| Crystal | Case | Method | Remark | Result |
|---|---|---|---|---|
| reaction of HF$_{2}$⁻(aq) with the low-k SiOCH model cluster Si(CH$_{3}$)$_{2}$F-OSiH$_{3}$ that cleaves the Si–O bond | associative attack at 1 molar etchant, with 3 more water molecules included explicitly | B3LYP-D4/C-PCM | this method missed its lab check | Gibbs energy rise at 25 °C (between the two points that set ωB97M-V's barrier) 78.3 kJ/mol |
| amorphous InGaZnO$_{4}$ generated with a cooling rate of 270 K/ps | In atom (with a share of the trapped electrons; neighbours O at 2.11, 2.19, 2.23 and 2.33 Å; nearest metal Ga at 2.85 Å; 2.25 Å from the defect) at an O vacancy (charge 0; the missing O was bonded to 2 In, 1 Ga and 1 Zn; nearest metals Ga at 1.5 Å, Zn at 2.2 Å, In at 2.3 Å, In at 2.8 Å and Ga at 3.3 Å) | r2SCAN | such values missed their lab check, which had only other elements; a learned potential made the glass | quadrupole coupling C_Q of ¹¹⁵In -183 MHz; field-gradient asymmetry η 0.33 |